[r²SCAN] V2CrB6 in P6/mmm: magnetic moment = 0.17 μB/atom